Calculated properties

1. Mg$_2$CuAu$_4$ (I4/mmm): r2SCAN mean ε2 over 800–2500 nm (interband only, no Drude term) 50
2. Dy$_3$Cu$_4$Ge$_4$ (Immm): r2SCAN mean ε2 over 800–2500 nm (interband only, no Drude term) 18
3. Cu$_3$Au$_{12}$In (P4/mmm): r2SCAN mean ε2 over 800–2500 nm (interband only, no Drude term) 24
4. Cu4Ag3 (C2/m): r2SCAN mean ε2 over 800–2500 nm (interband only, no Drude term) 9.4
5. LaMg6Ag6 (Immm): r2SCAN mean ε2 over 800–2500 nm (interband only, no Drude term) 56
6. HoNiGe$_2$ (Cmcm): r2SCAN mean ε2 over 800–2500 nm (interband only, no Drude term) 28
7. Zr$_{10}$Zn$_3$Bi$_3$ (P-62m): r2SCAN mean ε2 over 800–2500 nm (interband only, no Drude term) 37
8. PrAs (P4/mmm): r2SCAN+rVV10 mean ε2 over 800–2500 nm (interband only, no Drude term) 22
9. Hf$_3$Ir$_5$B$_2$ (P4/mbm): r2SCAN mean ε2 over 800–2500 nm (interband only, no Drude term) 6.9
10. La8GeAs3Se4 (R-3m): r2SCAN+rVV10 mean ε2 over 800–2500 nm (interband only, no Drude term) 1.3
11. Pd$_8$Bi$_2$S (Immm): r2SCAN mean ε2 over 800–2500 nm (interband only, no Drude term) 38
12. YPtSn (P-62m): r2SCAN mean ε2 over 800–2500 nm (interband only, no Drude term) 17